Neutral Sc on the In site (Sc(In)) (site 2 of 2) in In₂N₄ScY (space group C2/m, No. 12) (32-site supercell, all Δμ = 0 relative to the elemental phases) was studied in PET-OMAD-S (machine-learned potential), where its defect formation energy equals -4.23 eV.
A sheet of 2H-CdI2 (space group P-3m1) (1 layer) was studied in DFT-LDA, where its electron affinity equals 3.88 eV.
Within HSE, the (010) surface of Cr4Ni (space group Fmmm) (3.9 Å film) (remark: doubtful: it includes the strain energy of another functional's geometry) is found to have a surface energy of 3.10 J/m².
The (100) surface of ScHfAg (space group Pnma) (9.5 Å film) was studied in GGA-PBEsol, where its surface energy equals 1.74 J/m².
Al₂GaInO₆ (space group C2/c, No. 15) was studied in GGA-PBEsol, where its transverse speed of sound in a polycrystal equals 3.575 km/s and its elastic Debye temperature equals 523.0 K.
Ta substituting for Bi in rhombohedral Bi2Te3 (space group R-3m) (1 in 14) was studied in HSE12s, where its theoretical widest gap near the Fermi level equals 0.399 eV, its net spin moment of the cell equals 2 μB and its largest spin moment on one atom equals 1.243 μB. When undoped Bi2Te3 (R-3m) is measured, the band gap is 0.14 eV (298 K, indirect).
Within r²SCAN, La on the Sr site (La(Sr)) in Ge₄IrPt₃Sr₂ (space group C222, No. 21) (1/6 substitution) is found to have a density of states within about 0.4 eV of the Fermi level of 0.427 states/eV per atom.
Within PET-OMAD-S (machine-learned potential), Ag₄Ge₅Si₃Zr₄ (space group I4mm, No. 107) is found to have an energy of formation of -0.47 eV per atom.
Within HSE, a slab cut parallel to the (110) plane of Au₂InY (approximately 7 Å thick, with Hg on the outermost Au sites) is found to have a theoretical band gap of 0.00 eV.
antimony oxysulfide (space group Cmc2₁, No. 36) was studied in r²SCAN, where its density equals 4.883 g/cm³, its mean distance to the nearest neighbour equals 2.327 Å, its lattice constant a equals 3.831 Å, its lattice constant b equals 16.20 Å, its lattice constant c equals 7.093 Å and its mean distance from Sb to its nearest neighbour equals 2.145 Å. Experimentally, Sb2OS2 (kermesite, P-1) has a density of 4.68 g/cm³ (specific gravity).
an AlPdPt₂Ti₃Zn₂(010) slab (space group Amm2, No. 38) (12.8 Å thick layer) was studied in r²SCAN+SOC, where its density of states within about 0.2 eV of the Fermi level equals 0.794 states/eV per atom.
A neutral In vacancy (V(In)) (site 3 of 3) in As₂In₅Sb₃ (space group C2/m, No. 12) (30-site supercell, all Δμ = 0 relative to the elemental phases) was studied in r²SCAN, where its defect formation energy equals 0.74 eV.
Sn on the Si site (Sn(Si)) in wurtz-stannite CdCu₂Se₄Si (1/4 substitution) was studied in DFT-LDA (remark: doubtful: it includes the strain energy of another functional's geometry), where its substitution energy equals 0.45 eV.
Within MS0, Cs₂SbTl (space group P2₁/m, No. 11) (remark: doubtful) is found to have a mean electron mass of 0.79 electron masses.
Within GGA-PBEsol, a neutral Ir-on-Ga antisite in Ir2Zn2Ga (space group P4/mbm) (30-atom cell, from the pure elements) is found to have a defect formation energy of 2.23 eV.
Within GGA-PBEsol, BiMnO₄ (space group Cmmm, No. 65) is found to have a density of states within about 0.2 eV of the Fermi level of 0.309 states/eV per atom, a spin polarisation near the Fermi level of 5.22 % and a largest spin moment on one atom of 2.570 μB.
Within MS-PBEl, Ni on the Co site (Ni(Co)) in CoTi₃Zn₂ (space group P4/mmm, No. 123) (1/4 substitution) (remark: doubtful: the cells may be in different spin or electronic states, so their differences needn't come from the stated change) is found to have a density of states within about 0.4 eV of the Fermi level of 0.634 states/eV per atom and a net spin moment of the cell of 6.678 μB.
Within HSE, Sb on the P site (Sb(P)) in Al₄AsGaP₄ (space group I-4, No. 82) (1/16 substitution) is found to have a theoretical widest gap near the Fermi level of 2.082 eV and a theoretical gap between filled and empty levels of 2.082 eV.
Within optB88-vdW, an Al₃Mg₃RhSi₂(10-10) slab (space group P-62m, No. 189) (11.6 Å thick layer) is found to have a density of states within about 0.2 eV of the Fermi level of 0.325 states/eV per atom.
Y3ScRh4Te4 (space group P-43m) was studied in GGA-PBEsol, where its energy of mixing from ScRhTe and YRhTe in the F-43m structure equals 6.184 meV/atom, its shear modulus (Hill average) equals 51.16 GPa, its Young's modulus (Hill average) equals 133.4 GPa, its highest zone-centre vibration of the computed cell equals 223.8 cm⁻¹, its Poisson's ratio (Hill average) equals 0.304 and its longitudinal speed of sound in a polycrystal equals 4.807 km/s.
A slab cut parallel to the (100) plane of Mg₂Ru₂Sn (~10 Å thick, indexed on the ordered crystal's axes) was studied in PBEsol+DMFT, where its theoretical band gap equals 0.00 eV.
Within r²SCAN, an AlCo₂Ti₃(110) slab (space group P4/mmm, No. 123) (8.0 Å thick layer) (remark: doubtful) is found to have a density of states within about 0.2 eV of the Fermi level of 0.697 states/eV per atom, a spin polarisation near the Fermi level of 11.36 % and a largest spin moment on one atom of 0.913 μB.
MgTiN2 (space group R-3m) was studied in r²SCAN+D3(BJ), where its energy of formation equals -1.64 eV per atom.
Within GGA-PBEsol, a neutral Ag vacancy (V(Ag)) in AgCsNpS₃ (space group Cmcm, No. 63) (36-atom simulation cell) is found to have a mean outward shift of the defect site's first shell of neighbours of -0.101 Å and a largest shift of a host atom of 0.118 Å.